Calculated properties

When spinel-type AlFe₂O₄ is calculated with PBEsol, the volume is 10.0 Å³ per atom.
When Cr₂Ti₄HfN₇ (R3m, rhombohedral) is calculated with PBE, the volume is 9.7 Å³ per atom.
We ran PBE on TiTaSi₂ (Cmmm, orthorhombic) (-1% equibiaxial strain in (001)) and found that its volume is 15.2 Å³ per atom.
We ran PET-OMat-S (machine-learned potential) on YLaH₆O₆ (P6̄, hexagonal) (+2.4% equibiaxial strain in (0001)) and found that its volume is 9.9 Å³ per atom.